Q: What does r2SCAN+rVV10 give for the band of the symmetric Mo-O stretch of O bonded to Mo and Si (mixed with the Si-O stretch of O bonded to Mo and Si; one mode per cell) at the reacting site after the step O-H* + O-MoO2Cl* → (O)2MoO2* + HCl (earlier: MoO2Cl2 binds at O-H and loses Cl as HCl) on Si(100)-2×1 saturated with one OH and one H per dimer (OH groups aligned on one side of the row) (computational cell 1.2 nm² in area) (remark: not checked against measurements; the product may have lower forms)?
A: The per-cell infrared absorption intensity for light polarized normal to the surface is 1.0 km/mol.

Task: estimate the r2SCAN+rVV10 result for the band of the antisymmetric C-H stretch of CH2 bonded to C and Mo (mixed with the antisymmetric C-H stretch of CH3 bonded to C; one mode per cell) at the reacting site after the step O-MoCl4* + AlEt3 → O-MoEtCl3* + AlEt2Cl (earlier: MoCl5 binds at O-H and loses Cl as HCl) on α-cristobalite SiO2(101) with 4.9 single silanols per nm² (1.6 nm² cell) (remark: not checked against measurements; the product may have lower forms).
Answer: per-cell infrared absorption intensity for light polarized normal to the surface 0.1 km/mol